Computed values

Calculations on orthorhombic TaNiB2(001) (Pnma, No. 62) (12.2 Å thick film) with DFT-PBEsol yield a work function of 4.94 eV. Calculations on a (010)-oriented film of Nb2As3P (thickness t ≈ 8 Å (ordered-cell indices), Si substitution at the outermost As sites) with DFT-PBEsol yield a work function of 4.28 eV.